Simulation summary

When Sb<sub>Si</sub> (next to 6 Si, 5 Ti and 1 W) in WTi<sub>3</sub>Si<sub>2</sub>Ge<sub>2</sub> (Pm) (sublattice concentration 1/8) is calculated with r2SCAN, the a-axis length is 4.960 Å, the cell parameter along the b axis is 3.080 Å, the lattice parameter c is 8.177 Å, the average nearest-neighbor distance at the 12-coordinate dopant site is 2.899 Å and the ΔV/V (per-atom volumes) is 1.903 %.
We ran PBEsol on Ba<sub>2</sub>Mg<sub>3</sub>HfZrCo<sub>2</sub> (Pm) (remark: doubtful: it includes the strain energy of another functional's geometry) and found that its ΔH<sub>mix</sub> relative to Ba<sub>2</sub>Mg<sub>3</sub>Zr<sub>2</sub>Co<sub>2</sub> (P2/m) and Ba<sub>2</sub>Mg<sub>3</sub>Hf<sub>2</sub>Co<sub>2</sub> (P2/m) is 0.249 meV atom⁻¹.